Computed values

RPBE at r²SCAN's lattice run on GaSb, V_Sb-Si_Sb pair, q = +2, point group Cs finished: ⟨d(Si–Ga)⟩ (defect Si, 4 neighbors, 64-site cell, 1 k-point) = 2.414 Å